Computed values

Task: estimate the PBE0-D3(BJ) on r2SCAN+rVV10 geometries result for one triplet O2 molecule in BPSG oxide with atomic ratios B/Si = 3/14 and P/Si = 2/14 (simulation cell Si₂₈B₆P₄O₇₅) (at one cell's bottleneck, in a ring of 5 Si, 1 B, 1 P and 7 O atoms, centred 2.21 Å from the nearest atom of the undisturbed glass, closest contact O to B 2.46 Å) (remark: not checked against measurements; the glass is a bond-switching model; the search can miss sites where the gas takes an electron or reacts).
Answer: overall permeation barrier along the optimal minimum-energy path (MEP) through the glass, referenced to the isolated gas species 0.59 eV and diffusion barrier (highest point on the lowest-barrier path through the glass, relative to the lowest-energy site) 0.77 eV

Task: estimate the r2SCAN + T-matrix and Boltzmann transport result for Pt on C's site in C (Fd-3m) (charge -1, 3 unpaired electrons, no free-carrier scattering, 1e20 defects/cm³) (remark: this method missed its lab check on dopants that give free carriers; leaves out scattering by the defect's spin or reorientation).
Answer: LTC at room temperature with the defect modelled solely by its mass difference ΔM 491 W m-1 K-1 and phonon thermal conductivity at room temperature with defect-induced force-constant changes but no mass difference 883 W m-1 K-1

Task: estimate the r2SCAN result for tetragonal Ta₂Se₈I (#97) (r²SCAN geometry) (remark: without dispersion, so weakly bound layers or chains may lie too far apart).
Answer: average Fermi velocity 5.36 ×10⁵ m/s

Task: estimate the PBEsol (partly with r2SCAN force constants) + T-matrix and Boltzmann transport result for a La_B center in zinc-blende BP (#216) (charge q = 0, with off-site relaxation of La, n_def = 1×10²⁰ cm⁻³, T = 300 K, relaxation-time approx.) (remark: the same calculation in r2SCAN missed its lab check; from a small supercell, whose images affect the defect strongly; the force constants are rough).
Answer: cut-off frequency below which phonon modes account for 50% of the lattice heat conduction 6.6 THz and phonon mean-free-path threshold below which 50% of heat conduction occurs 47 nm